DFT results

[SevenNet-0 (machine-learned potential)] monoclinic GeIn2MgN4 (space group Pm): average volume per atom = 14.2 Å^3/atom
[DFT (r2SCAN)] orthorhombic HNSr (space group Cmcm): static dielectric constant = 11.6